AM05 run on hcp Ag (P6_3/mmc), substitutional Li, substituted fraction x = 1/36 finished: average DOS within approximately ±0.4 eV of the Fermi level = 0.287 states/eV per atom
HSEsol run on Ce-Ag-Pb compound CeAgPb (P6_3mc), Sb-for-Pb substitution, substituted fraction x = 1/12 finished: average DOS within approximately ±0.4 eV of the Fermi level = 0.180 states/eV per atom, spin polarisation near the Fermi level = 30.64 %, total magnetization of the cell = 13.12 μB, largest atomic spin magnetic moment = 1.047 μB